Calculated properties

Formula	Symmetry	Functional	Remark	Largest site-resolved magnetic moment [μ_B]	Volume magnetization μ0M [T]	min(E_non-FM) − EFM [meV per magnetic atom]
Lu8Y7FeO16(O2)8	Cm, #8	r²SCAN	the magnetic order is undecided	3.89	0.10	0.0